MnFe₄Ni₁₁ (Cm, No. 8)
functional: AM05
remark: doubtful: it includes the strain energy of another functional's geometry
formation energy per atom: -0.02 eV per atom

Hf₂ZrTiO₈ (I4̄2m, No. 121), -1% [110] uniaxial strain
functional: PET-OMAD-S (machine-learned potential)
E(ε) − E(0): -0.083 meV atom⁻¹
uniaxial tensile stress (negative in compression): 0.234 GPa

SrAl₆ZrO₁₂ (C2, No. 5)
functional: DFT-PBE
mean atomic volume: 12.6 Å³/atom

Nb (Im-3m), at 2 GPa
functional: DFT-PBE
D(E) averaged from about 0.2 eV below to about 0.2 eV above EF: 1.519 states/eV per atom
mean carrier speed at the Fermi energy: 5.598 10⁵ m/s